DFT results

At the HSE06 level, K2NaLiPbO4 (space group Cm) (remark: doubtful: the cell and its end members may not have kept one structure) shows an energy of mixing from K2Li2PbO4 and K2Na2PbO4 in the C2/m structure of 54.48 meV/atom.